Computed values

TlSbSe2 in P21/m
functional: Boltzmann equation in r2SCAN+rVV10
share of the lattice thermal conductivity that is tunnelling between modes at 300 K by the Boltzmann equation in r2SCAN: 32.39 %
ratio of the best direction's lattice thermal conductivity to the worst's at 300 K by the Boltzmann equation in r2SCAN: 3.04
lattice thermal conductivity in its worst direction at 300 K by the Boltzmann equation in r2SCAN: 0.34 W/(m K)
mean width of the phonons, as a share of their frequency, at 300 K by the Boltzmann equation in r2SCAN: 7.88 %
mean lattice thermal conductivity in r2SCAN with dispersion forces at 300 K: 0.62 W/(m K)

LiAgSn₂Si₃As₆ in I222, temperature: 300, bands: hse06, carriers: holes, doping: 19
functional: AMSET without the carriers' screening of phonons (r2SCAN's bands fitted to HSE06's, with spin-orbit coupling)
mobility of holes at 300 K by AMSET: 133 cm²/(V s)
mobility of holes at 300 K by AMSET along the second-best axis: 99 cm²/(V s)
share of polar phonons in the pure crystal's scattering of holes at 300 K: 93 %
rate at which polar phonons scatter holes in the pure crystal at 300 K: 19.6 per ps
mobility with 10¹⁹ holes per cm³ at 300 K by AMSET: 72 cm²/(V s)
conductivity with 10¹⁹ holes per cm³ at 300 K by AMSET: 115 S/cm

K₂LiAsO₄ in P2₁/c
functional: PBEsol
density: 2.93 g/cm³

Zn5O8H8Br6 in P-1
functional: r2SCAN+rVV10
magnetic moment: 0.0 μB per atom

ScAlB₄ in P6/mmm, spin-orbit: if heavy
functional: r2SCAN
phonon-limited resistivity at 300 K along the best direction in r2SCAN, with any correction for spin-orbit coupling: 5.22 μΩ cm
ratio of the highest to the lowest resistivity by direction in r2SCAN, with any correction for spin-orbit coupling: 1.92
phonon-limited resistivity at 77 K by Ziman's formula in r2SCAN, with any correction for spin-orbit coupling: 0.23 μΩ cm
rise of the phonon-limited resistivity with temperature at 300 K in r2SCAN, with any correction for spin-orbit coupling: 0.549 % per K
Drude lifetime of the electrons at 300 K in r2SCAN, with any correction for spin-orbit coupling: 18.2 fs
plasma energy in r2SCAN, with any correction for spin-orbit coupling: 5.91 eV

Rb₂Li₂Mg₃H₅F₅ in Immm
functional: r2SCAN+rVV10
density: 2.97 g/cm³
energy above competing phases: 34 meV/atom
cohesive energy: 3.49 eV/atom

Fe₇Sn(100) surface in Im-3m
functional: r2SCAN
surface energy: 1.8 J/m²

ZnAl₃GeN₅ in Cm
functional: r2SCAN
volume: 11 Å³ per atom

Mn3BeSi4 in P4/mmm
functional: PBEsol
density: 5.51 g/cm³
energy above competing phases: 110 meV/atom
states at Fermi level: 0.48 per eV per atom

ScIn5Se3S6 in P63cm
functional: r2SCAN+rVV10, without spin-orbit coupling, over all directions
electron effective mass: 0.49 electron masses

Na2MgNb4O8 in P2/m
functional: HSE06
magnetic moment: 0.0 μB per atom

YMoB4 in Pbam
functional: HSE06
magnetic moment: 0.0 μB per atom

KInSb₃P in P2₁/m
functional: r2SCAN
formation energy: -0.3 eV per atom

B8 MgTe
functional: strained cells' levels (r2SCAN, without spin-orbit coupling)
electrons' deformation potential: 1.2 eV

HgGe₄Si₃O₁₂ in P6₃
functional: HSE06
magnetic moment: 0.0 μB per atom

Cd2Al2Te5 in P-3m1
functional: r2SCAN+D4 with the gap of HSE06, with independent particles
film's extinction coefficient k at 248 nm: 2.47
film's refractive index n at 248 nm: 2.18